Task: estimate the rVV10 result for Ti3S4Te2 (C2/m).
Answer: mean distance from Ti to its 5 nearest neighbours 2.510 Å